DFT results

Within PBEsol ΔSCF on r2SCAN+rVV10 geometries, a surface Hf atom (bonded to 6 O, and to S of the adsorbate; 3.3 Å below the adsorbate-free surface's top heavy atom) beside intact adsorbed PhSH on amorphous HfO₂ surface with OH at an areal density of 6.7 nm⁻² (coverage 0.84 per nm²) (remark: its lab check passed, but had no case like this; one small patch, and a learned potential made the glass; its calibration, in a metal, may not carry over; less sure for a transition metal in a compound) is found to have a Hf 4f7/2 binding energy (referenced to the vacuum level of the adsorbate-free surface, calibrated to one measured line) of 20.41 eV.
Within RPBE//r2SCAN+rVV10, the removal of one surface atom as SiH3(g) on 4H-SiC(0001), with one H on each top Si atom, after adsorbing 12.2 H per nm² (0.98 nm² cell) (remark: not checked against measurements; a rebuilt layer, which a real surface needn't reach; an upper bound; on the hexagonally stacked one of this polytype's two terraces) is found to have a ΔE_removal at the most favorable site found, with any ligands drawn from the surface of 2.57 eV.
Within DLPNO-CCSD(T)/CBS//B3LYP-D4 plus ωB97M-V/SMD solvation, the solution-phase reaction CH₃C(O)OOH + SiH(OH)(NH₂)(SiH₃) → CH₃COOH + Si(OH)₂(NH₂)(SiH₃) (solvent: water) (undissociated molecules at 1 mol/L in pure water, no explicit solvent) (remark: checked against only a few measurements) is found to have a ΔG_rxn at 25 °C of -455.9 kJ mol⁻¹.
an isolated pair of neutral Ge and La atoms (lowest electronic state found, relative to the separate atoms) was studied in scalar-relativistic r2SCAN (remark: not checked against measurements; r2SCAN's free La atom has a configuration that isn't the lowest in CCSD(T)), where its pair interaction energy at an interatomic distance of 1 Å equals 199.9 eV, its pair interaction energy at an interatomic distance of 1.1 Å equals 132.8 eV, its pair interaction energy at an interatomic distance of 1.2 Å equals 89.35 eV, its pair interaction energy at an interatomic distance of 1.3 Å equals 59.96 eV, its pair interaction energy at an interatomic distance of 1.4 Å equals 39.76 eV and its pair interaction energy at an interatomic distance of 1.5 Å equals 25.88 eV.
Within r2SCAN-D4//ωB97X-D3(BJ), the gas-phase dissociation NbF5(OH2) → NbF4(OH2) + F (remark: not checked against measurements) is found to have a bond cleavage energy at 0 K of 5.63 eV.
A Be substitutional on Si (Be_Si) in α-quartz silica [P3₂21] (charge -2, C2 symmetry, atom: the defect's Be, with 4 O as neighbours) was studied in r²SCAN, where its highest local vibrational mode (LVM) frequency with only this atom allowed to move equals 694 cm⁻¹, its Einstein wavenumber along the intermediate principal axis (all other atoms fixed) equals 654 cm⁻¹ and its Einstein wavenumber along the softest principal axis (all other atoms fixed) equals 646 cm⁻¹.
Within r2SCAN-D4//PBE0-D3(BJ), the gas-phase reaction Ge(OiPr)2 → Ge(OH)(OiPr) + propene (remark: not checked against measurements) is found to have a one-step enthalpy of the transition state relative to the reactants at 298 K of 230.6 kJ mol⁻¹.
Within optB88-vdW//rev-vdW-DF2, the reaction MoH2(EtCp)* → MoH2* + (EtCp)* on Mo(110) (remark: this method puts whole depositions too far uphill) is found to have an energy change of the surface reaction, each species adsorbed on its own of 0.15 eV.
Within r2SCAN with HSE06 band edges, P on O's site in HfSiO4 [I41/amd] (remark: such peaks were too low in GaN; this method missed its lab check on levels) is found to have a PL band maximum ħω_max for radiative capture of a VBM hole in charge state -1 of 3.17 eV.
Within optB88-vdW//rev-vdW-DF2, BO on the Al/Ni-terminated (110) surface of NiAl (remark: the same calculation in rev-vdW-DF2 missed its lab check) is found to have an energy of formation from BH₃(g), H₂O(g) and H₂(g) of -1.84 eV.
Within HSE06 + transition-state theory with a kT/h prefactor, Si dangling bond back-bonded to two N and one O near the Si₄O₅N₂/Si(001) interface (1.9 Å into the amorphous Si4O5N2 from interface 1, total charge +1, reaction: Si-H + H on an anion → bare Si + H2) (remark: one path at one site in one model; the bonds that change differ from those named; the reactants have a lower arrangement; not checked against measurements) is found to have a log10(kf/s⁻¹) with zero-point energy correction at 125 °C of 2.7 and a log10(kf/s⁻¹) with zero-point energy correction at 400 °C of 7.1.
the dissociation of adsorbed PF₂ into adsorbed PF and F on the Ni/Si-terminated NiSi(111) surface was studied in RPBE//rev-vdW-DF2 (remark: the surface itself rearranges), where its Ea from the adsorbed reactant equals 0.61 eV.
Within ωB97X-D3(BJ), gaseous Ga(acac)2 (name: bis(acetylacetonato)gallium) is found to have a net atomic charge of gallium in the Hirshfeld scheme of 0.63 e, a least positive Hirshfeld charge on one acetylacetonato ligand of -0.62 e, a most positive Hirshfeld charge on one acetylacetonato ligand of -0.01 e, a Hirshfeld spin population on the Ga atom of 0.02, a lowest Hirshfeld spin population on one acetylacetonato ligand of 0.00 and a highest Hirshfeld spin population on one acetylacetonato ligand of 0.98.
Within HSE06, a Si atom (bonded to 1 H at 1.47 Å and 3 N at 1.69 to 1.74 Å; 5.1 Å into the amorphous Si3N4 from the interface at the N face (000-1) of Al0.25Ga0.75N) in a stack of Si₃N₄/Al₀.₂₅Ga₀.₇₅N (polar faces) (remark: one small model of the interface) is found to have a q_IAO(Si) in the ground state of 1.24 e.
Within r²SCAN, an O atom (bonded to 1 In and 2 Ga; 3.42 Å from the defect) at an O vacancy (charge 0; the missing O was bonded to 1 In, 1 Ga and 2 Zn; nearest metals Ga at 1.5 Å, Zn at 1.8 Å, In at 2.3 Å, Zn at 2.6 Å and Ga at 3.4 Å) in InGaZnO₄ (amorphous, quench rate = 270 K/ps) (remark: not checked against measurements; a learned potential made the glass; the structure isn't a minimum in HSE06; includes a lasting rearrangement of the glass; with the core hole its sign may differ) is found to have an initial-state O 1s core-level shift (CLS) from the mean O binding energy in the defect-free film of -0.11 eV and a ΔEB(O 1s, initial state) with respect to the same site in the defect-free cell of -0.10 eV.
Within r2SCAN+rVV10, a perovskite cell of 8 SrHfO₃ units with 2 of its strontium atoms replaced by barium (one quasi-random cell, stress-free, space group P21/m, pseudocubic axes a ≤ b ≤ c) (remark: not checked against measurements) is found to have a cell length a of 4.092 angstrom, a lattice parameter b of 4.094 angstrom, a unit cell parameter c of 4.116 angstrom, a Vf.u. of 68.95 Å^3 and a mean angle subtended at a shared anion by adjacent octahedral cations of 161.6 degrees.
a coherent rutile TiO₂/GeO₂ multilayer with periodic (100) stacking (3 and 3 cation planes in turn, stress-free, space group P2/m) was studied in r2SCAN+rVV10 (remark: not checked against measurements), where its computed energy band gap equals 2.0 eV.
Ce-doped t-ZrO₂ (P42/nmc, 6.25% Ce on cation sites) (clamped to the polar phase's (111) plane at +2% biaxial strain, in its own lowest orientation, one quasi-random Zr30Ce2O64 cell) was studied in r2SCAN+rVV10, where its ECN of Ce equals 7.4, its average bond length lav of Ce equals 2.301 angstrom, its ECN of Zr equals 6.3, its average bond length lav of Zr equals 2.146 angstrom, its ECN of O equals 3.2 and its average bond length lav of O equals 2.155 angstrom.
e + GeFBr₃ → F + GeBr₃+ + 2e (dissociative ionization, gas phase) was studied in B2GP-PLYP-D3(BJ)//ωB97X-D3(BJ) (remark: not checked against measurements), where its Eth (thermochemical, 0 K) equals 12.99 eV.
Within r²SCAN, a Zn atom (neighbours O at 1.92, 1.98 and 2.00 Å; H at 1.68 Å; nearest metal In at 2.79 Å; 1.68 Å from the defect) at interstitial H (charge -1; as H on metal; nearest metals Zn at 1.7 Å, In at 1.9 Å, Zn at 2.5 Å, Ga at 3.0 Å and In at 3.1 Å) in amorphous oxide with a metal composition of In:Ga:Zn = 3:1:1 (remark: such values missed their lab check; a learned potential made the glass; usually not the lowest form at this charge; the sign means little, as η is near 1) is found to have a ⁶⁷Zn quadrupole coupling C_Q (eQV_zz/h) of 12.6 MHz and an asymmetry parameter η of the electric field gradient tensor of 0.96.
the splitting of the silicon–oxygen bond in Si(OH)₃-OH by the joint action of HF and the H₃O⁺ cation in water (3 further explicit waters, etchant at 1 mol/L, its parts already together, an alternative to the lowest path found, associative path) was studied in ωB97M-V/C-PCM//B3LYP-D4 (remark: this method missed its lab check), where its Gibbs free energy of activation ΔG‡ at 25 °C for the greatest climb from the reactants or any previously reached minimum equals 67.8 kJ mol⁻¹.
Within HSE06, a Cd substitutional on In (Cd_In) in ordered In₀.₁₂₅Al₀.₈₇₅N [Cm] (an ordered alloy) (remark: a lower state may be missing; a further charge may be stable; not checked against measurements) is found to have a highest stable charge state of 1 e and a lower limit of the stable charge states of -1 e.
LaPtSi₂ [Cmcm] (r2SCAN structure, axes c < a < b) was studied in PBEsol, where its mean Fermi velocity vF equals 6.63 ×10⁵ m/s.
Within r2SCAN+rVV10, the reaction Ta(NMe2)5 → C10H29N5Ta* + H* (by C-H scission; Ta(NMe2)5 = pentakis(dimethylamido)tantalum) at a full inhibitor layer of acetylacetone (enol) (bound by Hacac → C5H7O2* + ½ H2; 2.5 per nm²), less one molecule per cell, on clean (0001) surface of ruthenium (1.57 nm² cell) (remark: not checked against measurements) is found to have an energy of the transition state with respect to the separated reactants of -0.36 eV, an Ea from the adsorbed state of 0.81 eV and a ΔETS, inhibited minus uninhibited surface, each at its best site of 1.78 eV.